Calculated properties

Crystal & Space group & System & Theory & Remark & Result & observed \\
\hline
CdZnSeTe & R3m & (11-20) surface, 8.8 Å film & PBE & - & ionisation energy 5.49 eV & - \\
NaPb & P4/mmm & - & PBE & doubtful: it includes the strain energy of another functional's geometry & heat of formation -0.13 eV atom⁻¹ & NaPb (I41/acd): formation enthalpy = -45.9 kJ/mol (298 K) \\
B2 RuTi (110) & Pm$\bar{3}$m & 10.9 Å film & r²SCAN & - & DOS within ~0.2 eV of E$_{F}$ 0.640 states/eV per atom & - \\
GeH & - & neutral V$_\text{Ge}$ in a sheet, 36-atom cell, Ge-rich & MACE-MPA-0 (machine-learned potential) & - & formation energy E$_{f}$ 1.04 eV & - \\
CoNiSi$_{4}$ (11$\bar{2}$0) & R$\bar{3}$m & 5.7 Å film & PBE & doubtful: it includes the strain energy of another functional's geometry & E$_{surf}$ 1.59 J/m² & - \\
diamond (C) & - & (111)-oriented surface, 12.3 Å film, hydrogen-capped & PBE & - & γ (relative to bulk and molecular H$_{2}$) -1.051 J/m² & - \\
HfN$_{3}$NbZr & I4mm & neutral Nb$_\text{Hf}$, 30-atom cell, from the pure elements & PBE & doubtful: it includes the strain energy of another functional's geometry & formation energy E$_{f}$ 1.52 eV & - \\
ordered Sn$_{0.5}$Ge$_{0.5}$O$_{2}$ (010) & Cmmm & 6.6 Å film & PBEsol & - & E$_{surf}$ 0.97 J/m² & - \\
Si$_{4}$TaTi (010) & Amm2 & 7.1 Å film & PBE & - & WF 4.82 eV & - \\
Co$_{2}$SnV & Fm$\bar{3}$m & Al$_\text{Sn}$, 1 in 8 & r²SCAN & - & total magnetization of the cell 23 μ_B; largest single-site spin moment (m$_{max}$) 1.468 μ_B & - \\
ordered Ga$_{0.75}$Al$_{0.25}$As & P$\bar{4}$m2 & Ge$_\text{Ga}$ (site 1 of 2), under +1% of biaxial strain in the (001) plane, 1 in 12 & PBEsol & doubtful & lattice constant c 11.19 Å & - \\
As$_{2}$Ga$_{3}$N & P3m1 & Si$_\text{As}$ (site 1 of 2), 1 in 8 & LDA & - & cell length a 3.689 Å; lattice constant c 9.237 Å; average distance from the dopant site to its 4 nearest neighbors 2.317 Å; ΔV$_{atom}$/V$_{atom}$ -0.629 % & - \\